| Compound | Symmetry | System | Method | Result |
|---|---|---|---|---|
| ordered Sn0.5Ge0.5 | P6_3mc | ε_[0001] = -2.4%, uniaxial | DFT (LDA) | min. optical phonon freq. at Γ (imag. as negative) 36.75 cm-1 |
| MnFePtPd | Cmmm | (001) plane strained biaxially by +1% | DFT (PBEsol) | a-axis lattice constant 7.726 Å; lattice parameter b 10.68 Å; c 2.709 Å; density 12.25 g cm⁻³; mean nearest-neighbor separation 2.622 Å; shortest Mn–neighbor distance in the first coordination shell 2.666 Å |